Calculated properties

When the etch step (*N)2(*NH)SiF + HF(g) → (*N)2SiF2···*NH2 (HF adding across the Si-N back bond (to *NH)) on β-Si$_{3}$N$_{4}$(0001) terminated with 6.0 NH$_{2}$/nm² and 6.0 NH/nm² (1.50 nm² cell) is calculated with transition-state theory on RPBE//r2SCAN+rVV10 (remark: r2SCAN+rVV10 missed its lab check on barriers), the lg(r/s⁻¹) per free surface site at 250 °C, starting from the gas at a pressure of 1 Torr is -9.9, the lg(r/s⁻¹) per free surface site at 600 °C, starting from the gas at a pressure of 1 Torr is -5.0, the common logarithm of the elementary-step rate constant in s⁻¹ at 25 °C, referenced to the adsorbed state is -15.3, the common logarithm of the elementary-step rate constant in s⁻¹ at 250 °C, referenced to the adsorbed state is -3.4 and the common logarithm of the elementary-step rate constant in s⁻¹ at 600 °C, referenced to the adsorbed state is 3.0.
We ran r2SCAN on the complex formed by C-site Cl and Si-site Al in 4H-SiC (4H polytype, charge +2, on the Si site with 4 C at 1.88 to 1.89 Å and the C site with 4 Si at 1.89 Å) and found that its average Bader charge of 3 C atoms 2.3 Å from the defect center is -2.79 e, its average Bader charge of 3 Si atoms 2.9 Å from the defect center is 2.70 e, its average Bader charge of 5 C atoms 3.3 Å from the defect center is -2.72 e, its average Bader charge of 3 Si atoms 3.7 Å from the defect center is 2.73 e, its Q_C (Bader, single atom at r = 3.7 Å from the defect centre) is -2.75 e and its average Bader charge of 3 C atoms 4.2 Å from the defect center is -2.72 e.
When a surface Zr atom (bonded to 6 O, and to N of the adsorbate; 0.9 Å below the adsorbate-free surface's top heavy atom; one of 2 alike) beside intact adsorbed SiH(NMe2)3 on bare monoclinic ZrO2(-111) (coverage 0.75 per nm²) is calculated with r2SCAN on r2SCAN+rVV10 geometries (remark: less sure, as electrons probably drifted into a level that the hole pulls down), the QTAIM charge of Zr in the presence of the core hole, including the hole's charge is 2.62 e.
When a Zn atom (bonded to 4 O; 3.79 Å from the defect) at an O vacancy holding two H (charge +2; as one H on metal and a hydroxyl; the missing O was bonded to 1 Ga and 3 Zn; nearest metals Ga at 1.6 Å, Zn at 2.1 Å, Zn at 2.1 Å, Zn at 2.6 Å and In at 3.4 Å) in non-crystalline In–Ga–Zn oxide with [In]:[Ga]:[Zn] = 1:3:6 is calculated with r2SCAN (remark: not checked against measurements; a learned potential made the glass; without the cell's charged background, about 0.2 eV higher per unit of positive charge; with the core hole its sign may differ), the Zn 1s binding energy shift in the initial-state approximation, relative to the Zn mean in the pristine film is -0.02 eV and the initial-state ΔBE(Zn 1s) vs. the same atom without the defect is -0.03 eV.
When OH adsorbed on Mo(321) precovered with 1.8 acac per nm² (1.67 nm² cell, acac: acetylacetonate) is calculated with rev-vdW-DF2 (remark: the layer has a lower arrangement that the search missed), the shortest adsorbate-to-substrate O–Mo bond distance is 2.12 Å and the O–H bond distance in the adsorbate is 0.98 Å.
We ran B3LYP-D4/C-PCM on the second transition state in the aqueous cleavage of the Si-O bond of Si(CF3)(OH)2-OSiH3 (a cluster model of a low-k film or a silane's monolayer) by acid hydrolysis with H3O⁺ (3 further explicit waters, etchant at 1 mol/L, associative path; at this point: H transfer) and found that its Si–O_LG distance (LG: leaving group) is 1.809 Å and its imaginary frequency magnitude is 522 cm^-1.
When rs-AlN with 12.5 cation% Ga and 12.5 cation% Lu (stress-free, one quasi-random Al36Ga6Lu6N48 cell) is calculated with PBEsol (remark: the same calculation in r2SCAN+rVV10 missed its lab check), the energy difference from the wurtzite phase, E − E$_{wurtzite}$ is 278.1 meV per formula unit.
When an N atom (bonded to 2 C and Zr, and to W of the surface; one of 2 alike) of intact adsorbed ZrCp(NMe2)3 on pristine tungsten (110) substrate (coverage 0.88 per nm²) is calculated with r2SCAN+rVV10 (remark: partly dissociated, with a bond stretched by over 18%), the N-C bond distance is 1.47 Å, the N-Zr bond distance is 2.22 Å, the bond length between adsorbate N and surface W is 2.23 Å and the height z (z = 0 at the top heavy atom of the adsorbate-free surface) is 2.3 Å.
When a shorted FeCAP made of (111)-oriented Pca21 ZrO$_{2}$ and Ru(0001) electrodes (6 cation planes thick, hcp Ru strained to fit the film, abrupt single-domain model, polarization counted from cubic fluorite, with 1/2 N added for each outermost cation at its top interface) is calculated with PBEsol on r2SCAN+rVV10 geometries (remark: not checked against measurements; such voltages were far off in lab checks, mostly with the wrong sign), the V$_{bi}$ at D = 0 (top electron barrier minus bottom) is 0.15 V.
When F on S's site next to N on S's site in 2H-MoS2 [P63/mmc] (2H polytype, at the measured lattice, charge 0, C3v symmetry, atom: the defect's N, with 3 Mo and 1 F as neighbours) is calculated with r2SCAN, the maximum eigenvalue of the atom's 3×3 on-site Hessian block (all other atoms frozen) is 17.8 eV/Å², the on-site IFC (intermediate axis, other atoms fixed) is 17.6 eV/Å² and the on-site IFC (softest axis, other atoms fixed) is 16.3 eV/Å².
We ran r2SCAN on HSE06 geometries on Ru on Al's site in wurtzite AlN [P63mc] (charge -1, spin 1, about C3v symmetry, nucleus: Ru with 4 N at 2.11 to 2.13 Å, part of the defect and with the most spin) (remark: the ground state is unsure) and found that its net spin within the atom's Voronoi cell is 1.429 electrons.
When an N atom (bonded to N, and to Hf of the surface) of intact adsorbed N2 on bare, unpassivated (001) surface of the monoclinic polymorph of HfO$_{2}$ (coverage 0.95 per nm²) is calculated with r2SCAN ΔSCF on r2SCAN+rVV10 geometries (remark: not checked against measurements; the surface is metastable, as it has a lower form; less sure, as electrons probably drifted into a level that the hole pulls down), the N 1s core-level shift (CLS) from N bonded to N in the free N$_{2}$ molecule is -1.38 eV and the final-state term of the N 1s CLS (ref. N bound to N in gas-phase N$_{2}$) is -2.89 eV.